{"compound": "W2MoN3", "space_group": "Amm2, No. 38", "system": "(001) biaxial strain, ε = -1%", "method": "DFT (PBEsol)", "cell volume per atom [Å^3/atom]": 9.9}
{"compound": "thallium bismuth diselenide", "space_group": "R-3m, No. 166", "method": "r2SCAN meta-GGA", "cell volume per atom [Å^3/atom]": 30.2}